Simulation summary

With r2SCAN meta-GGA, we obtain for Sc$_{4}$Rh$_{3}$Cu (P4/mmm) a DOS near E$_{F}$ (about ±0.4 eV) of 0.452 states/eV per atom.
Calculations on a neutral vacant Pt site ($\mathrm{Va_{Pt}}$) in LaPt (Cmcm) (24-atom supercell) with r2SCAN meta-GGA yield a DOS near E$_{F}$ (about ±0.4 eV) of 0.721 states/eV per atom.
Calculations on a substitutional Au impurity at the Pt site ($\mathrm{Au_{Pt}}$) in Y$_{2}$Pt (Pnma) (1 in every 8 substituted) with r2SCAN meta-GGA yield a DOS near E$_{F}$ (about ±0.4 eV) of 0.889 states/eV per atom.
With SCAN+rVV10, we obtain for a substitutional Ni impurity at the Co site ($\mathrm{Ni_{Co}}$) (site 8 of 9) in Co$_{9}$Ag$_{7}$ (P3m1) (with 11.1% nickel) a DOS near E$_{F}$ (about ±0.4 eV) of 0.659 states/eV per atom, a spin polarization around the Fermi energy of -59.77 %, a total magnetization of the cell of 15.77 μ_B and a maximum local spin moment of 2.047 μ_B.
Calculations on a substitutional As impurity at the N site ($\mathrm{As_{N}}$) (site 2 of 2) in Hf$_{8}$CN$_{4}$ (R$\bar{3}$m) (1 in every 8 substituted) with OFR2 yield a DOS near E$_{F}$ (about ±0.4 eV) of 0.436 states/eV per atom.
With HSE06 hybrid DFT, we obtain for a substitutional Ge impurity at the As site ($\mathrm{Ge_{As}}$) in In$_{2}$PAs (P4/mmm) (1 in every 8 substituted) a DOS near E$_{F}$ (about ±0.4 eV) of 0.401 states/eV per atom.
With mBEEF, we obtain for Mo substituting for Ta in Ti5Ta (P-62m) (1 in 6) a DOS near E$_{F}$ (about ±0.4 eV) of 1.355 states/eV per atom.
Calculations on SrMg6Sn2 (P4/mmm) with GGA-PBEsol yield a DOS near E$_{F}$ (about ±0.4 eV) of 0.379 states/eV per atom.
Calculations on a substitutional Zn impurity at the Al site ($\mathrm{Zn_{Al}}$) (next to 11 Al, 2 Cu, 1 Ir and 1 Ru) in RuIrCu$_{2}$Al$_{8}$ (C222) (1 in every 24 substituted) with GGA-PBEsol yield a DOS near E$_{F}$ (about ±0.4 eV) of 0.381 states/eV per atom.
With DFT-LDA, we obtain for a substitutional Fe impurity at the Pt site ($\mathrm{Fe_{Pt}}$) in PtIn$_{6}$ (P4/mmm) (1 in every 4 substituted) a DOS near E$_{F}$ (about ±0.4 eV) of 0.498 states/eV per atom, a spin polarization around the Fermi energy of -6.46 %, a total magnetization of the cell of 1.736 μ_B and a maximum local spin moment of 1.722 μ_B.
Calculations on a neutral Si vacancy (next to 1 Nb, 4 Si and 3 Ti) in TiNbSi4 (C2/m) (36-atom cell) with HSE06 hybrid DFT yield a DOS near E$_{F}$ (about ±0.4 eV) of 0.258 states/eV per atom.
Calculations on a substitutional Ni impurity at the Ga site ($\mathrm{Ni_{Ga}}$) in Mn$_{2}$CoGa (F$\bar{4}$3m) (1 in every 8 substituted) with GGA-PBEsol (remark: doubtful) yield a DOS near E$_{F}$ (about ±0.4 eV) of 0.678 states/eV per atom, a spin polarization around the Fermi energy of 45.67 %, a total magnetization of the cell of 13.59 μ_B and a maximum local spin moment of 2.804 μ_B.